1. ScNi2Si2 (space group I4/mmm), at the lattice parameters of EuNi2Si2: PBEsol+SOC calculated bandgap energy 0.00 eV
2. V (vanadium metal) (space group Im-3m), -0.75% uniaxial strain parallel to [111]: PBEsol calculated bandgap energy 0.00 eV; vs experimental value: unstrained V (Im-3m): band gap = 0 eV (a metal, no gap)
3. ordered BeBr1.5Cl0.5 (space group P1): LAK calculated bandgap energy 6.14 eV
4. CoSnPb (space group Ima2): LDA calculated bandgap energy 0.00 eV
5. SrC2 (strontium acetylide) (space group P42/mnm): HSE06 calculated bandgap energy 3.22 eV
6. Ga7P2As3Sb2 (space group R3m): HSEsol calculated bandgap energy 0.26 eV
7. Cu7Al (space group P-6m2): HSE06 calculated bandgap energy 0.00 eV
8. TaPd (space group P4/nmm), +3% equibiaxial strain in (001), other strain components zero: HSE06 calculated bandgap energy 0.00 eV
9. ordered In0.2Ga0.8As (space group I-4m2), at the lattice parameters of InGa4P5: v2-sregTM calculated bandgap energy 1.20 eV; vs experimental value: In0.2Ga0.8As (alloy, F-43m): band gap = 1.13 eV (film, 300 K, direct; epitaxial single crystal on (100) GaAs, n = 1e17-1e18 cm-3, electroreflectance)
10. Ag2InGaO4 (space group P-6m2): r2SCAN calculated bandgap energy 0.83 eV
11. Li3N (trilithium nitride) (space group Pm-3m), -2% uniaxial strain parallel to [001]: DD-r2SCANH calculated bandgap energy 2.26 eV; vs experimental value: unstrained Li3N (P6/mmm): band gap = 2.2 eV (300 K)
12. LiCa2AgBr6 (space group R3), at the lattice parameters of LiCa2AgCl6: r2SCAN calculated bandgap energy 4.30 eV